First-principles data

In the lab, unstrained ZrS2 (hexagonal, P-3m1) shows a density of 3.82 g/cm³ (298 K).
Task: estimate the r2SCAN+D3(BJ) result for ZrS2 (zirconium disulfide) (R-3m, no. 166) (-2% (0001) biaxial strain).
Answer: lattice constant a 3.599 Å, unit cell dimension c 35.74 Å, mass per unit volume 3.860 g/cm³, average nearest-neighbor distance 2.547 Å, shortest Zr–X distance (X in the first shell) 2.547 Å and longest Zr bond length in the first coordination shell 2.547 Å

Q: What does HSE06 give for NbTi2Ru3 (P4/mmm, no. 123) (with the lattice vectors of ZrTi2Ru3)?
A: The lowest optical phonon frequency at Γ (imaginary shown as negative) is 106.4 cm^-1.

Task: estimate the HSE06 result for CdHg2ZnS3Se (Pm, no. 6).
Answer: mass per unit volume 6.256 g/cm³, average nearest-neighbor distance 2.473 Å, lattice constant a 6.755 Å, length of lattice vector b 4.116 Å, unit cell dimension c 7.200 Å and conventional-cell β 90.40 degrees

Q: What does PET-OMat-S (machine-learned potential) give for Zr2Ir3Al2 (R-3m, no. 166)?
A: The VRH shear modulus G is 48.68 GPa, the E_VRH is 133.1 GPa, the elastic stiffness c11 is 263.5 GPa, the elastic stiffness c12 is 130.5 GPa, the elastic stiffness c13 is 119.0 GPa and the elastic stiffness c33 is 243.9 GPa.

Task: estimate the PBEsol result for SrCuGe (P63/mmc, no. 194) ((11-20) plane strained biaxially by +1.6%, remaining dimensions unchanged).
Answer: lowest optical phonon frequency at Γ (imaginary shown as negative) 63.97 cm^-1

Q: What does r2SCAN+D3(BJ) give for ZnN6 (P21/c, no. 14) (+0.5% (100) biaxial strain)?
A: The lowest optical phonon frequency at Γ (imaginary shown as negative) is 32.27 cm^-1.

Task: estimate the LDA result for BaMgPt2O6 (Amm2, no. 38) (remark: doubtful: it includes the strain energy of another functional's geometry).
Answer: heat of formation -1.75 eV/atom

Q: What does r2SCAN give for BaAl2PbO6 (R-3, no. 148)?
A: The lowest optical phonon frequency at Γ (imaginary shown as negative) is 67.97 cm^-1.

Task: estimate the PBEsol result for CdAlInS4 (I-4).
Answer: longitudinal acoustic velocity (polycrystalline average) 3.292 km s⁻¹, isotropic aggregate V_S 1.869 km s⁻¹ and Debye temperature from elastic wave velocities 216.0 K

Task: estimate the PET-MAD-S 1.6 (machine-learned potential) result for LaIrPoO6 (P312).
Answer: bulk modulus B 116 GPa

Q: What does rVV10 give for HfSnS3Se (Cm, no. 8) (with the lattice vectors of HfPtS3Se) (remark: doubtful: it relaxed to a cell whose proportions differ from the given one's by over 8%)?
A: The lowest optical phonon frequency at Γ (imaginary shown as negative) is 34.60 cm^-1.

Task: estimate the PBEsol result for CsZn2BO3Cl2 (R32) (-1.5% biaxial strain in the (0001) plane) (remark: without LO-TO splitting).
Answer: maximum zone-center phonon frequency (no LO-TO splitting) 1269 cm^-1

Task: estimate the CHGNet 0.3.0 (machine-learned potential) result for Pb2TiNbO6 (P4/mmm, no. 123) (remark: without LO-TO splitting).
Answer: maximum zone-center phonon frequency (no LO-TO splitting) 435 cm^-1

Q: What does PBEsol give for Zr2CuAs4 (P-4m2, no. 115) (+0.75% (001) biaxial strain)?
A: The density of states within about 0.2 eV of the Fermi energy is 0.246 states/eV per atom, the strain energy is 0.800 meV per atom and the average in-plane stress (σ_xx + σ_yy)/2 (tensile > 0) is 1.119 GPa.

As measured, GaAs0.5Sb0.5 (alloy, F-43m) has a band gap of 0.81 eV.
Q: What does PBEsol give for Ga2SbAs (Cm, no. 8) (remark: doubtful: the gap is so narrow that the bands may be crossed or inverted)?
A: The calculated energy band gap is 0.03 eV.

Q: What does PBEsol give for Ge2Sn2TeSSe2 (Cm, no. 8)?
A: The mass per unit volume is 5.915 g/cm³, the average nearest-neighbor distance is 2.644 Å, the lattice constant a is 14.01 Å, the length of lattice vector b is 4.077 Å, the unit cell dimension c is 8.369 Å and the conventional-cell β is 124.7 degrees.

Q: What does PBEsol give for BaSe2S (Cc)?
A: The average volume per atom is 30.7 Å^3/atom.

Q: What does DSH give for MgCd3S2Se2 (R3m) (-1% biaxial strain in the (0001) plane)?
A: The calculated energy band gap is 1.16 eV.

Task: estimate the r2SCAN+SOC result for Ca2LaS3 (P-3m1, no. 164).
Answer: density of states within about 0.2 eV of the Fermi energy 0.272 states/eV per atom

Task: estimate the r2SCAN result for HgZn2SeTe2 (Imm2, no. 44) (+1% [010] uniaxial strain).
Answer: lowest optical phonon frequency at Γ (imaginary shown as negative) 27.00 cm^-1

Q: What does LDA give for CuAgBi2O4 (C2/m)?
A: The average volume per atom is 17.0 Å^3/atom.

Q: What does HSE06 give for CaZn2WAs4 (I-42m, no. 121) (remark: without LO-TO splitting)?
A: The maximum zone-center phonon frequency (no LO-TO splitting) is 271 cm^-1.

Q: What does PBEsol give for Ga5As3Sb2 (Imm2, no. 44)?
A: The average volume per atom is 24.9 Å^3/atom.

Task: estimate the r2SCAN result for CaCu2Sn2 (C2/m, no. 12).
Answer: shortest Ca–X distance (X in the first shell) 3.103 Å and longest Ca bond length in the first coordination shell 3.820 Å